Computed values

We ran DFT (PBEsol) on B migration by the vacancy mechanism in wurtzite AlN in P63mc (path: the lowest for long-range travel within one plane, on Al's site, paired with a vacancy of Al, charge -3) (remark: a rival form or path lies close; not checked against measurements) and found that its ΔV_m (> 0 if the migration barrier rises under compression) is 0.3 Å³, its slope of migration energy vs. tensile biaxial strain in the (001) plane is 31 meV/%, its minimum strain derivative of the migration barrier over orientations, uniaxial stress along [100] (tensile strain positive) is -34 meV/% and its upper limit over orientations of the slope of hopping barrier versus tensile strain, uniaxial loading along [100] is 38 meV/%.